{"formula": "Ge2Si7C", "sg": "R3m", "case": "(11-20) surface, 3.7 Å film", "xc": "r²SCAN", "IP [eV]": 4.92}